1. phosphorus in silicon (001) strained by +4% and exposed to arsenic at Δμ = 0 eV: DFT-r2SCAN surface energy γ 0.573 J/m2, surface-clearing potential -0.871 eV, average surface stress f 2.01 N/m, distance to the nearest phase boundary 0.75 eV, energy of the segregated relative to the unsegregated state -0.257 eV